DFT results

Q: What does r2SCAN+SOC give for holes in C₇H₆CuIN₄ in C2 (remark: The undoped crystal's own electrons and holes change the coefficient by 10 μV/K or more up to 10¹⁸ per cm³ at 900 K, and the second set's often at heavier doping and lower temperature too. Those values hang on the gap, and on giving electrons and holes the same relaxation time. r2SCAN usually makes a gap too narrow. HSE06 gives these bands a gap of 2.79 eV; The holes are so heavy that they may hop rather than move in bands, which the calculation assumes)?
A: The absolute Seebeck coefficient S(T = 900 K) at doping level N = 1e+18 cm⁻³ is 755 μV/K, the absolute Seebeck coefficient S(T = 900 K) at doping level N = 1e+19 cm⁻³ is 584 μV/K, the absolute Seebeck coefficient S(T = 900 K) at doping level N = 1e+20 cm⁻³ is 385 μV/K and the absolute Seebeck coefficient S(T = 900 K) at doping level N = 1e+21 cm⁻³ is 184 μV/K.

Task: estimate the HSE06+SOC result for electrons as charge carriers in zinc telluride ZnTe in P6₃mc.
Answer: absolute Seebeck coefficient S(T = 900 K) at doping level N = 1e+18 cm⁻³ -421 μV/K, absolute Seebeck coefficient S(T = 900 K) at doping level N = 1e+19 cm⁻³ -247 μV/K and absolute Seebeck coefficient S(T = 900 K) at doping level N = 1e+20 cm⁻³ -171 μV/K

Task: estimate the HSE06+SOC result for holes in cadmium beryllium oxide Cd₂BeO₃ in Cmc2₁.
Answer: absolute Seebeck coefficient S(T = 900 K) at doping level N = 1e+18 cm⁻³ 798 μV/K, absolute Seebeck coefficient S(T = 900 K) at doping level N = 1e+19 cm⁻³ 600 μV/K, absolute Seebeck coefficient S(T = 900 K) at doping level N = 1e+20 cm⁻³ 402 μV/K and absolute Seebeck coefficient S(T = 900 K) at doping level N = 1e+21 cm⁻³ 206 μV/K

Task: estimate the HSE06+SOC result for electrons as charge carriers in calcium bismuth hafnium oxide CaBi₂HfO₆ in R3.
Answer: absolute Seebeck coefficient S(T = 900 K) at doping level N = 1e+18 cm⁻³ -705 μV/K, absolute Seebeck coefficient S(T = 900 K) at doping level N = 1e+19 cm⁻³ -506 μV/K, absolute Seebeck coefficient S(T = 900 K) at doping level N = 1e+20 cm⁻³ -310 μV/K and absolute Seebeck coefficient S(T = 900 K) at doping level N = 1e+21 cm⁻³ -126 μV/K